{"formula": "a free-standing (011) film of 7 cation layers cut from polar orthorhombic (Pca21) Hf0.5Zr0.5O2", "case": "polar axis c, Hf and Zr in alternate planes, bare", "xc": "HSE06 on r²SCAN+rVV10 geometries", "remark": "not checked against measurements; it may have no barrier to the lower form; only metastable; the k-mesh can miss a band edge", "IP of the P+ surface [eV]": 5.09, "ionization potential (IP) of the negative polar face [eV]": 7.06, "electron affinity χ of the positively poled surface [eV]": 1.50, "electron affinity (negative polarization face) [eV]": 3.47, "theoretical band gap Eg (counting any surface states) [eV]": 3.59}
{"formula": "vacuum-separated HfO2 (010) slab containing 6 cation layers and constructed from the monoclinic structure (space group P21/c)", "case": "at +3% biaxial strain, bare", "xc": "r²SCAN+rVV10", "remark": "not checked against measurements; the k-mesh can miss a band edge", "average ionization potential of the two surfaces [eV]": 8.00, "electron affinity E_vac − EC (avg. of both sides) [eV]": 3.84, "theoretical band gap Eg (counting any surface states) [eV]": 4.17}
{"formula": "vacuum-separated ZrO2 (100) slab containing 6 cation layers and constructed from the monoclinic structure (space group P21/c)", "case": "with 4 H2O taken up on each face per 28 Å² cell", "xc": "r²SCAN+rVV10", "remark": "not checked against measurements; some molecules are loosely bound and turn easily; sensitive to the arrangement of H; the k-mesh can miss a band edge", "E_vac − E_VBM at the surface with the higher E_vac [eV]": 7.66, "ionisation energy on the lower-vacuum-level side [eV]": 7.57, "higher-vacuum-level-side electron affinity [eV]": 3.47, "EA (lower-vacuum-level face) [eV]": 3.38, "theoretical band gap Eg (counting any surface states) [eV]": 4.19}